Calculated properties

## Si(100)-(2×1):H,OH (one of each per dimer, OH at the same end of every dimer in a row), band of the rock of CH3 bonded to Si (mixed with the antisymmetric Si-C stretch of CH3 bonded to Si; the 3rd highest in wavenumber of 3 such; 3 modes per cell) at the reacting site after the step O-H* + SiMe3(NMe2) → O-SiMe3* + HNMe2, 1.2 nm² cell
r2SCAN+rVV10 results
remark: the product may have lower forms
intensity-weighted mean harmonic frequency: 683 cm^-1
harmonic wavenumber after deuteration (H → D): 542 cm^-1